DFT results

interstitial Cl atom beneath the Rh(111) surface, 1.8 Cl nm⁻², minimum-energy site for 2.15 Å ≤ depth ≤ 4.3 Å by rev-vdW-DF2 (remark: this method missed its lab check on pure metals; metastable, as a structure with a displaced host atom lies over 1 eV lower) => absorption energy (Cl taken from gaseous HCl minus ½ H2, negative if exothermic) 6.10 eV, energy relative to Cl on the surface 7.45 eV